Calculated properties

At the AM05 level, the (100) surface of Sc5CO5 (C2/m) (14.2 Å film) shows a work function of 1.70 eV. At the DFT-HSE06 level, a (110) film of Rh₈Pt (about 11 Å thick ({100} on the underlying cubic axes), with Au for the outermost Rh) shows a work function of 5.22 eV. According to HISS, a (100) slab of VO (#129) (4.2 Å film) (remark: doubtful) has a work function of 3.53 eV. According to DFT-PBEsol, a (101) slab of W₂Co (#140) (5.5 Å film) has a work function of 4.75 eV. According to HISS, the (110) surface of RuZn4 (I4/m) (8.8 Å film) has a work function of 3.40 eV. At the DFT (LDA) level, a (001) slab of Mg₃ZnAl (#12) (8.3 Å film) shows a work function of 3.96 eV. At the DFT-HSE06 level, a (112̄0) slab of In₃Te (#166) (6.2 Å film) shows a work function of 3.91 eV. According to DFT-r2SCAN, a (001) slab of La₅YIn₆ (#71) (8.2 Å film) has a work function of 3.12 eV.